| Compound | Space group | System | Method | Remark | Result |
|---|---|---|---|---|---|
| low-density amorphous structure of InGaZnO4 at 5.24 grams per cubic centimetre | - | O atom (bonded to 2 In and 1 Ga at 1.83 to 2.19 Å), defect-free, melt-quenched sample 1 | r2SCAN meta-GGA | such values missed their lab check; a learned potential made the glass | oxygen-17 quadrupolar coupling C_Q 5.05 MHz; ηQ 0.55 |
| the gas-phase dissociative electron attachment e⁻ + ReO2(NMe2) → ReO(NMe2)⁻ + O | - | - | r2SCAN-D4//ωB97X-D3(BJ) | not checked against measurements | 0 K thermochemical threshold energy 6.37 eV |
| 4H-SiC (P63mc) doped with 7.6×10²⁰ cm⁻³ Al (1.56% of the C sublattice) | - | ordered array of neutral impurities on hexagonal (h) sites, 4 nearest-neighbor Si, pure host's r2SCAN lattice, local symmetry 3m, spin-orbit coupling neglected | HSE06 on r2SCAN geometries | not checked against measurements; another form is close in energy, and other methods may prefer it | computed mean energy of the third-lowest minority-spin impurity band in the gap (above the valence band edge) 1.86 eV; computed bottom of the third-lowest minority-spin impurity band in the gap (above the valence band edge) 1.83 eV; computed top of the third-lowest minority-spin impurity band in the gap (above the valence band edge) 1.95 eV; filling of the third-lowest minority-spin impurity band in the gap 25 %; share on Al of the third-lowest minority-spin impurity band in the gap 20 %; share on Al's neighbors of the third-lowest minority-spin impurity band in the gap 31 % |
| isolated N⁰–La⁰ atom pair | - | lowest-lying state found, measured from the free-atom dissociation limit | scalar-relativistic MP2 | not checked against measurements | two-body interaction energy at 1.1 Å separation 31.88 eV; two-body interaction energy at 1.2 Å separation 15.40 eV; two-body interaction energy at 1.3 Å separation 5.592 eV; two-body interaction energy at 1.4 Å separation -0.135 eV; two-body interaction energy at 1.5 Å separation -3.403 eV |
| a 5-layer stack of MoS2 in AbA CaC AbA BcB CaC stacking | - | sites lettered from the bottom, anions in capitals | rev-vdW-DF2 | not checked against measurements | VBM relative to the vacuum level above -5.622 eV; E_CBM w.r.t. the vacuum above the top surface -4.706 eV |
| Ta at the symmetric Σ17 [001] tilt grain boundary with (530) boundary plane in bcc Mo | - | areal solute density 1/0.87 nm⁻² | r2SCAN meta-GGA | only its sign was checked against measurements | ΔW_sep per solute atom (Rice-Wang), solute at the most stable site of either fracture surface, negative for embrittlement 0.09 eV; areal change in separation energy caused by the solute, for the most favorable site on either fracture surface 0.02 J/m² |
| gas-phase reaction Ti(NHMe)(OMe)3 → Ti(OMe)3 + NHMe | - | - | PBE0-D3(BJ) | - | d_reactant(Ti-N), leaving ligand 1.885 Å; total Wiberg-Mayer bond order to the leaving ligand 1.03; reciprocal of the compliance constant of the bond that breaks 331 N/m; sum of Bader atomic charges over the leaving ligand in the reactant -0.50 e; De to unrelaxed fragments 364 kJ/mol |
| the gas-phase reaction BCl2(NHMe) → BHCl2 + HN=CH2 | - | - | r2SCAN-D4//PBE0-D3(BJ) | not checked against measurements | enthalpy change of the reaction at 298 K 249.5 kJ/mol |
| abstraction reaction ZrF4 + SiH3 → ZrF3 + SiH3F in the gas phase | - | - | PW6B95-D3(BJ)//ωB97X-D3(BJ) | the same calculation in ωB97M-V missed its lab check on activation energies | activation enthalpy ΔH‡ at 298 K for the doublet pathway from isolated reactants 27.6 kJ/mol |
| CH3O adsorbed on Al/Rh-terminated RhAl(110) | - | surface cell area 1.01 nm² | RPBE//rev-vdW-DF2 | not checked against measurements | adlayer formation energy per adsorbate at 1.0 nm⁻², from CH4(g), H2O(g) and H2(g) 1.06 eV; adlayer formation energy per adsorbate at 2.0 nm⁻², from CH4(g), H2O(g) and H2(g) 1.06 eV; adlayer formation energy per adsorbate at 4.0 nm⁻², from CH4(g), H2O(g) and H2(g) 1.07 eV; adlayer formation energy per adsorbate at 5.9 nm⁻², from CH4(g), H2O(g) and H2(g) 1.14 eV; adlayer formation energy per adsorbate at 6.9 nm⁻², from CH4(g), H2O(g) and H2(g) 1.17 eV |
| OH-terminated amorphous HfO2 (6.7 nm⁻² initially) after OH-to-Br exchange of 1.7 nm⁻² | - | 1.20 nm² surface cell | rev-vdW-DF2//r2SCAN+rVV10 | a rebuilt layer, which a real surface needn't reach; one patch of a glass that a learned potential made | shift of the vacuum level from the unmodified surface, relative to the potential deep in the slab 0.96 eV |
| aqueous cleavage of the Si-O bond of Si(OH)3-OH by HF with H3PO4 | - | 3 additional explicit water molecules, 1 M preassociated etchant, associative pathway | r2SCAN-D4/SMD//B3LYP-D4 | this method missed its lab check | maximum Gibbs energy rise from the reactants or any minimum to a later transition state at 25 °C 48.5 kJ/mol; log10 k (Eyring, per bond, k in s⁻¹, 25 °C, 1 M preassociated etchant) 4.3 |
| reaction CCHC* → CHC* + C* on Ru(0001) precovered with 3.9 CO per nm² | - | surface cell area 1.02 nm² | harmonic transition-state theory on optB88-vdW//rev-vdW-DF2 | the same calculation in rev-vdW-DF2 missed its lab check on clean surfaces' barriers | log10 k_fwd (s⁻¹) at 200 °C 3.6; log10 k_fwd (s⁻¹) at 300 °C 5.4; log10 k_fwd (s⁻¹) at 400 °C 6.6; common logarithm of the rate constant of the back reaction in s⁻¹ per site, at 300 °C and unit coverages 3.4 |
| clean GaN(11-20) | - | reaction Zn (adatom) + Ga (top layer) → Zn (top layer) + Ga (adatom) (an adatom's exchange into the top layer), 1.14 nm² cell | HSE06-D3(BJ)//r2SCAN+rVV10 | not checked against measurements | reaction energy 0.31 eV; ΔE_rxn, product at the best site found 0.34 eV |
| gas-phase ion-pair formation e⁻ + HfCpBr2 → HfBr2⁺ + Cp⁻ + e⁻ | - | - | ωB97M-V//ωB97X-D3(BJ) | not checked against measurements | 0 K thermochemical threshold energy 10.39 eV |
| wurtzite AlN | P63mc | Si on Al's site, charge +1, no free-carrier scattering, 1e20 defects/cm³, averaged over directions | PBEsol (partly with r2SCAN force constants) + T-matrix and Boltzmann transport | the same calculation in r2SCAN missed its lab check on dopants that give free carriers | lattice thermal conductivity κL at 300 K in the mass-only approximation for defect scattering 312 W m⁻¹ K⁻¹ |
| antipolar orthorhombic HfO2 (space group Pbca) in which aluminum and scandium substitute for 3.12% and 3.12% of the cations, respectively, and 1.56% of the oxygen sites are left empty to compensate | - | fully relaxed Hf30AlScO63 supercell, one special quasi-random structure | r2SCAN+rVV10 | - | volume/cation 32.66 Å³ |
| gaseous Ta(OMe)⁻ | - | anion of: methoxotantalum | ωB97M-V//ωB97X-D3(BJ) | - | GS spin multiplicity 4 |
| bixbyite In2O3 | Ia-3, No. 206 | silicon–germanium defect pair (Si_In–Ge_In), charge +2, on the In site with 6 O at 2.13 to 2.23 Å, atom: O with 1 Si at 1.69 Å and 2 In at 2.32 to 2.47 Å, 1.7 Å from the defect | r2SCAN ΔSCF | such values missed their lab check | O 1s binding energy shift with respect to the pristine bulk 1.14 eV; initial-state term of ΔEB(O 1s) (defective minus perfect crystal) 0.80 eV; final-state contribution to the O 1s core-level shift relative to the perfect crystal 0.34 eV |
| α-Al2O3 | - | zinc atom occupying an aluminum lattice site, charge-state-specific ground-state geometry | HSE06 hybrid DFT | the supercell may bias an open shell's anisotropy; not checked against measurements | lowest principal value of the elastic dipole tensor for q = +1, EF = E_VBM (positive = expansive) 4.8 eV; intermediate principal value of the elastic dipole tensor (positive = expansive) for charge state +1, Fermi level at the VBM 4.8 eV; maximum eigenvalue of the elastic dipole tensor Pij for q = +1 and EF = E_VBM (positive = expansive) 11.9 eV |
| tetragonal CuAl2 | I4/mcm, No. 140 | nitrogen interstitial | LAK + defect scattering theory | not checked against measurements | isotropic average of the dilute-limit defect resistivity per at.% 10.7 μΩ cm per at.% |
| the aqueous cleavage of the Si-O bond of Si(NHSiH3)2(OH)-OSiH3 (a cluster model of silicon oxynitride) by HF2⁻ | - | 3 further explicit waters, etchant at 1 mol/L, associative path | PBE0-D3(BJ)/SMD//B3LYP-D4 | this method missed its lab check; the change with temperature is unreliable | log10 of the Eyring rate constant per bond (s⁻¹) at 80 °C and 1 M etchant 3.2 |
| a shorted capacitor of polar (Pca21) Hf0.5Zr0.5O2 (111) between Pt(111) electrodes | - | 6 cation planes thick, ordered alloy, fcc Pt strained to fit the film, abrupt single-domain model, polarization counted from cubic fluorite, polarized from bottom to top, with one O vacancy in the outermost layer at the bottom interface, one per 45 Å², neutral cell | PBEsol on r2SCAN+rVV10 geometries | not checked against measurements; an electrode reconstructed | vacancy formation energy E_f (O2 reference at 0 K, no correction) 2.33 eV |
| SiCl4(ads) on a-SiO2, OH site density 4.1 /nm² | - | intact molecule, surface coverage 0.69 nm^-2 | RPBE-D3//r2SCAN+rVV10 | the same calculation in r2SCAN+rVV10 missed its lab check; one small patch, and a learned potential made the glass; the surface is metastable, as it has a lower form | binding energy to the surface (negative if bound) -0.60 eV |
| the aqueous cleavage of the Si-F bond of SiH(SiH3)2-F (a cluster model of silicon after a halogen's etch) by water | - | 3 further explicit waters, in pure water, associative path | DLPNO-CCSD(T)/CBS//B3LYP-D4 plus ωB97M-V/SMD solvation | this method missed its lab check; the change with temperature is unreliable | base-10 logarithm of the per-bond Eyring rate (s⁻¹) in neat water at 80 °C -1.4; base-10 logarithm of the per-bond Eyring rate (s⁻¹) in neat water at 160 °C -0.4 |
| gaseous TiCl3(SMe) | - | name: trichloro(methanethiolato)titanium | binary-encounter-Bethe (BEB) theory on Hartree-Fock orbitals with an ωB97M-V threshold | not checked against measurements; Hartree-Fock's electronic state may differ from DFT's | total electron impact ionisation cross-section at 10 eV 0.0444 Å²; total electron impact ionisation cross-section at 12 eV 0.395 Å²; total electron impact ionisation cross-section at 15 eV 1.98 Å²; total electron impact ionisation cross-section at 20 eV 6.37 Å²; total electron impact ionisation cross-section at 30 eV 12.2 Å²; total electron impact ionisation cross-section at 50 eV 16.9 Å² |
| Nb overlayer of adatoms on Si-terminated NbSi2(10-12) | - | surface cell area 1.53 nm² | rev-vdW-DF2 | not checked against measurements; the surface itself rearranges; at best metastable in rev-vdW-DF2; lies above a mixture of thinner and denser layers in rev-vdW-DF2; may be far too high, as forms that rebuild the surface were set aside | mean formation energy per adsorbate under Nb-rich conditions (μ_Nb of the bulk solid) at 11.7 nm⁻² 0.33 eV |
| B1-phase ZnO with Li occupying 25% and Sc occupying 25% of cation sites | - | fully relaxed Zn24Li12Sc12O48 supercell, one special quasi-random structure | r2SCAN+rVV10 | - | ECN(Zn) 5.8; mean bond length at Zn sites 2.122 Å; ECN(Sc) 5.8; mean bond length at Sc sites 2.101 Å; ECN(Li) 5.6; mean bond length at Li sites 2.157 Å |
| amorphous indium gallium zinc oxide with an atomic ratio of In:Ga:Zn = 1:2:1 | - | O atom (bonded to 1 In, 1 Ga and 1 Zn; 3.38 Å from the defect) at an O vacancy holding one H (charge +1; as H on metal; the missing O was bonded to 1 In, 1 Ga and 1 Zn; nearest metals Ga at 1.8 Å, In at 2.1 Å, Zn at 2.5 Å, Ga at 2.8 Å and Zn at 3.4 Å) | r2SCAN meta-GGA | not checked against measurements; a learned potential made the glass; without the cell's charged background, about 0.2 eV higher per unit of positive charge; with the core hole its sign may differ | initial-state oxygen 1s core-electron binding energy minus its mean value in the film without defects -0.42 eV; O 1s binding energy shift in the initial-state approximation, relative to the same atom without the defect 0.01 eV |
| gaseous PBr⁺ | - | doublet, cation of: phosphorus monobromide | ωB97X-D3(BJ) | - | q_Hirshfeld(P) 0.62 e; q_Hirshfeld(Br) 0.38 e; net Hirshfeld spin population at the P site 0.82; net Hirshfeld spin population at the Br site 0.18 |
| GaN | - | silver atom occupying a gallium lattice site | r2SCAN with HSE06 band edges | less sure for a partly filled d or f shell; may be too deep; the host's gap may be too narrow | (1+/0) donor level above the valence band 0.85 eV; donor ionization energy (1+/0) 2.37 eV |
| N on O's site in amorphous In-Ga-Zn oxide (In:Ga:Zn = 5:1:6) | - | at an O site originally bonded to Zn at 1.90 Å, Zn at 1.93 Å, In at 2.09 Å, Fermi level at the conduction band minimum, against ½N2 and ½O2 | HSE06 hybrid DFT | a learned potential made the glass; not checked against measurements, and a related check on crystals missed; a single hole may be bound too weakly; one site in one model | E_f (q = 0) 4.58 eV |